Simulation summary

compound & space group & system & method & remark & result \\
\hline
tetragonal Cr$_{3}$Ta$_{2}$ & I4/mmm & on the lattice of V2Cr3 & r2SCAN & - & density of states within about 0.2 eV of the Fermi energy 0.541 states/eV per atom \\
tetragonal Au$_{3}$RhHf$_{2}$ & P4mm & - & PBEsol & - & density of states within about 0.2 eV of the Fermi energy 0.452 states/eV per atom \\
rhombohedral GaAgPdBa & R3m & - & r2SCAN & - & density of states within about 0.2 eV of the Fermi energy 0.557 states/eV per atom; mean carrier speed at the Fermi energy 5.499 10⁵ m/s; Hill shear modulus 18.83 GPa; E$_{Hill}$ 50.50 GPa; elastic modulus C$_{11}$ 95.82 GPa; elastic modulus C$_{12}$ 49.69 GPa \\
orthorhombic Cu$_{3}$Sr$_{2}$O$_{5}$ & Cmmm & +0.8% uniaxial strain along [100] & PBEsol & - & density of states within about 0.2 eV of the Fermi energy 0.318 states/eV per atom; elastic strain energy 0.457 meV atom⁻¹; stress along the uniaxial loading direction (positive for tension) 1.495 GPa \\
monoclinic Al$_{3}$Li$_{7}$ & C2/m & on the lattice of Ag7Al3 & PBEsol & doubtful & density of states within about 0.2 eV of the Fermi energy 0.379 states/eV per atom \\
orthorhombic VZr$_{3}$ & Cmcm & - & PBEsol & - & density of states within about 0.2 eV of the Fermi energy 1.249 states/eV per atom \\
tetragonal Hg$_{5}$Cu$_{4}$Mn & P4/mmm & +1.2% biaxial strain in the (001) plane & OFR2 & - & density of states within about 0.2 eV of the Fermi energy 0.321 states/eV per atom; spin polarization near E$_{F}$ -16.70 %; largest single-site spin moment (m$_{max}$) 3.998 Bohr magnetons \\
Ca2Ni2O5 & P4/mmm & +3.6% biaxial strain in the (110) plane & AM05 & - & density of states within about 0.2 eV of the Fermi energy 0.655 states/eV per atom \\
CrAl3 & I4/mmm & +2% uniaxial strain along [001], other dimensions held & r2SCAN & not the ground state & density of states within about 0.2 eV of the Fermi energy 0.313 states/eV per atom; spin polarization near E$_{F}$ -14.79 %; largest single-site spin moment (m$_{max}$) 2.884 Bohr magnetons; μ$_{orb}$ of the most magnetic element -0.005 Bohr magnetons; elastic strain energy 3.861 meV atom⁻¹; stress along the uniaxial loading direction (positive for tension) 4.061 GPa \\
hexagonal Au$_{2}$Ba & P6/mmm & - & SOGGA11 & - & density of states within about 0.2 eV of the Fermi energy 0.356 states/eV per atom; Hill shear modulus 15.39 GPa; E$_{Hill}$ 40.49 GPa; elastic modulus C$_{11}$ 74.75 GPa; elastic modulus C$_{12}$ 48.74 GPa; elastic modulus C$_{13}$ 20.93 GPa \\
hexagonal ZrO & - & at 5 GPa & HSE12s & - & density of states within about 0.2 eV of the Fermi energy 0.019 states/eV per atom \\
orthorhombic AlGaZn$_{2}$La & Imm2 & at 4 GPa & PBEsol & - & density of states within about 0.2 eV of the Fermi energy 0.283 states/eV per atom \\
tetragonal Hf$_{3}$MgN$_{4}$ & I4/mmm & - & WC & - & density of states within about 0.2 eV of the Fermi energy 0.201 states/eV per atom \\
hexagonal Ir$_{6}$WTa & P$\bar{6}$m2 & +2% biaxial strain in the (0001) plane & LAK & - & density of states within about 0.2 eV of the Fermi energy 0.405 states/eV per atom \\
hexagonal Ru$_{3}$Ge & P6$_{3}$/mmc & - & LDA & - & density of states within about 0.2 eV of the Fermi energy 1.446 states/eV per atom \\
tetragonal AuCoBa$_{2}$N & P4/mmm & -0.5% biaxial strain in the (001) plane & PBEsol & - & density of states within about 0.2 eV of the Fermi energy 0.451 states/eV per atom; elastic strain energy 0.568 meV atom⁻¹; mean biaxial stress (tension positive) -0.727 GPa \\
tetragonal CuTbAs$_{2}$ & P4/nmm & - & WC & - & density of states within about 0.2 eV of the Fermi energy 2.305 states/eV per atom; spin polarization near E$_{F}$ -88.15 %; largest single-site spin moment (m$_{max}$) 5.920 Bohr magnetons \\
rhombohedral TaO$_{2}$ & R$\bar{3}$m & - & r2SCAN+D3(BJ) & - & density of states within about 0.2 eV of the Fermi energy 0.733 states/eV per atom; elastic modulus C$_{11}$ 120.7 GPa; elastic modulus C$_{12}$ 273.1 GPa; elastic modulus C$_{13}$ 30.49 GPa; elastic modulus C$_{33}$ 44.26 GPa; elastic modulus C$_{44}$ 11.38 GPa \\
tetragonal Pt$_{3}$SrB & P4mm & on the lattice of CaPt3B & WC & - & density of states within about 0.2 eV of the Fermi energy 0.342 states/eV per atom \\
Ir3Si & I4/mcm & -3% biaxial strain in the (110) plane & BLYP & doubtful: the average over energy may be far from the value at the Fermi level itself, and can even change the other way & density of states within about 0.2 eV of the Fermi energy 0.634 states/eV per atom \\
trigonal Cu$_{4}$Ca$_{3}$Sr & P3m1 & - & HISS & - & density of states within about 0.2 eV of the Fermi energy 0.420 states/eV per atom \\
orthorhombic PdCoMnV & Pmmm & - & r2SCAN & doubtful & density of states within about 0.2 eV of the Fermi energy 0.562 states/eV per atom; mean carrier speed at the Fermi energy 3.244 10⁵ m/s; spin polarization near E$_{F}$ -85.02 %; Hill shear modulus 73.34 GPa; E$_{Hill}$ 187.6 GPa; largest single-site spin moment (m$_{max}$) 3.630 Bohr magnetons \\
ZrAgZn6 & P4/mmm & - & r2SCAN-L & - & density of states within about 0.2 eV of the Fermi energy 0.296 states/eV per atom \\
cubic GaPdV$_{6}$ & Pm$\bar{3}$ & - & AM05 & - & density of states within about 0.2 eV of the Fermi energy 1.745 states/eV per atom; largest single-site spin moment (m$_{max}$) 0.002 Bohr magnetons \\